| Compound | Case | Method | Remark | ΔE_rxn (species adsorbed separately) [eV] |
|---|---|---|---|---|
| Langmuir–Hinshelwood step acac(ad) + O(ad) → CH3C(O)CHC(CH2)O(ad) + OH(ad) on Mo(111) | acac: acetylacetonate | RPBE//rev-vdW-DF2 | not checked against measurements | 0.14 |
| reaction CH3CH2OH* + F* → CH3CH2O* + HF* on the Ru(0001) surface | - | RPBE//rev-vdW-DF2 | not checked against measurements | 0.03 |